[DFT (r2SCAN)] Hf3Ni4Si4 [Immm], (015) surface, no spin: specific surface energy = 2.2 J m⁻²
[DFT (r2SCAN)] ThCr2Si2-type LuIr2Si2 [I4/mmm], (001) surface: specific surface energy = 1.7 J m⁻²
[DFT (r2SCAN)] Li4CaMg2Si2N6 [P-1]: magnetization M = 0.0 μB/atom
[DFT (PBEsol)] intermetallic Nb₂RuIrAu₂ [#10]: formation enthalpy = -0.2 eV/atom
[DFT (r2SCAN)] Hf2Pt2AlSb [P-4m2]: cell volume per atom = 20 A^3/atom
[DFT (r2SCAN)] (211) CsNbTeO₆ surface [#91] (remark: may be polar): specific surface energy = 1.1 J m⁻²
[DFT (r2SCAN)] (0001) delafossite AgRhO₂ surface (remark: may be polar): specific surface energy = 1.1 J m⁻²
[r²SCAN+rVV10] Bi₃InS₆ (bismuth indium sulfide) [#11]: Eb (hydrogenic donor) = 1.5 meV, effective donor Bohr radius aD = 81.1 Å, static permittivity εs in the screened Coulomb potential of a point charge = 62.9